{"formula": "Hg2Zn2Se3Te", "sg": "R3m", "case": "neutral Zn vacancy (site 2 of 2), 32-atom cell", "xc": "r2SCAN", "mean outward NN displacement Δr around the defect [angstrom]": -0.050, "greatest distance moved by any host atom [angstrom]": 0.246}
{"formula": "LuO8ScTa2", "sg": "#3", "case": "neutral vacant O site (VO) (next to 1 Lu, 1 Sc and 1 Ta), supercell of 24 atoms", "xc": "r2SCAN", "mean outward NN displacement Δr around the defect [angstrom]": -0.033, "greatest distance moved by any host atom [angstrom]": 0.086}
{"formula": "V4AuSiC2", "sg": "P-6m2", "case": "neutral C-on-Si antisite, 32-atom cell", "xc": "r2SCAN", "mean outward NN displacement Δr around the defect [angstrom]": -0.171, "greatest distance moved by any host atom [angstrom]": 0.181}
{"formula": "Al3B2Ru4", "sg": "#123", "case": "neutral vacant Al site (VAl) (next to 4 Al, 2 B and 8 Ru), supercell of 36 atoms", "xc": "r2SCAN", "mean outward NN displacement Δr around the defect [angstrom]": -0.024, "greatest distance moved by any host atom [angstrom]": 0.260}